| Formula | Symmetry | Case | Method | Remark | Electron affinity [eV] |
|---|---|---|---|---|---|
| Mo₃S₄Se₂ | Cm | two-dimensional (2D) nanosheet, 2 ML | LDA | doubtful | 4.4 |